Computed values

Crystal	Symmetry	Case	Theory	Net moment [μB/atom]
ReNa2Cl6	R-3, no. 148	at the lattice parameters of ReAg2Cl6	rVV10	0.3
Mo4Cr2InO17	P-3m1, no. 164	-	r2SCAN	0.1
vanadium(IV) oxide	-	two-dimensional crystal	PBE	0.2
Mn2PBiS6	-	two-dimensional crystal	r2SCAN	0.8